Crystal; Space group; System; Method; Mean outward NN displacement Δr around the defect [Å]; Greatest distance moved by any host atom [Å]
BaNb2V2O11; R-3m; neutral V vacancy, 32-atom cell; PBE; 0.320; 0.504
Hf5CN4; R-3m; neutral V_Hf center (site 3 of 3), 30-site supercell; PBE; 0.075; 0.077